With optB88-vdW, we obtain for Mg3Zn5S7Se (P3m1, trigonal) an electron band mass of 0.19 m_e. Calculations on AuInPd2 (P4/mmm, tetragonal) with PBEsol yield a heat of formation of -0.39 eV/atom.